Calculated properties

[rev-vdW-DF2] N/Ti-terminated TiN(100) with adsorbed Ti(HCl)(NH)Cl: d(Ti_ads–N_surf), shortest = 1.94 angstrom, minimum Ti-Ti bond length between adsorbate and surface = 2.83 angstrom, d(Cl_ads–Ti_surf), shortest = 2.71 angstrom, d(N_ads–Ti_surf), shortest = 2.08 angstrom, d_max(Ti-Cl) within the adsorbate = 2.69 angstrom, adsorbate Cl–H bond length = 1.34 angstrom